Compound	Symmetry	Theory	Result
Ag2MgGeTe4	I-42m	r²SCAN+rVV10	density 5.43 g/cm3; energy relative to competing phases 34 meV/atom; cohesive energy per atom 3.04 eV per atom
HgNa2S2	Pbca	r²SCAN+rVV10	mean atomic volume 24.0 Å3/atom